Calculated properties

We ran HSE06-D3(BJ)//r2SCAN+rVV10 on the etch step (*O)2Si(OH)2 + H2O(g) → (*O)Si(OH)3 + *OH (H2O breaking the Si-O back bond; once the site has reacted with 1 H2O) on amorphous SiO2 surface with 1.4 free OH/nm² (at the Si that starts bonded to O at 1.61, O at 1.63, O at 1.63 and O at 1.64 Å, whose 1.61 Å bond breaks, 1.45 nm² cell) (remark: r2SCAN+rVV10 missed its lab check on barriers; one patch of a glass that a learned potential made; one site of one small amorphous model; the surface is metastable, as it has a lower form) and found that its ΔE‡ relative to the adsorbed reactants is 1.68 eV, its E_TS (relative to separated reactants) is 0.99 eV and its reverse barrier is 1.36 eV.
When the reaction SiH2Br2(g) → SiH2Br* + Br* (dissociative adsorption; SiH2Br goes to the Si rest atom and Br to the Si adatom) at an adatom and the nearest rest atom (bare Si and bare Si) on unpassivated Si(111)-2×2 surface with silicon adatoms (1.54 nm² cell) is calculated with HSE06-D3(BJ)//r2SCAN+rVV10 (remark: r2SCAN+rVV10 missed its lab check on barriers; a lower path may exist), the forward reaction barrier from the adsorbed state is 0.38 eV, the TS energy vs. separated reactants is -0.32 eV, the reverse barrier is 2.28 eV and the overall barrier height, largest energy difference between any state and a later, higher one is 0.38 eV.
We ran HSE06-D3(BJ)//r2SCAN+rVV10 with a CCSD(T) cluster correction on the etch step (*N)2Si(OH)2 + H2O(g) → (*N)Si(OH)3 + *NH (H2O breaking the Si-N back bond, with a neighbouring group of the surface as the proton's relay; once the site has reacted with 1 H2O) on β-Si3N4(10-10) surface with 4.5 NH2 groups and 4.5 NH groups per nm² (1.32 nm² cell) (remark: r2SCAN+rVV10 missed its lab check on barriers) and found that its ΔE‡ relative to the adsorbed reactants is 2.06 eV, its E_TS (relative to separated reactants) is 1.47 eV and its reverse barrier is 1.67 eV.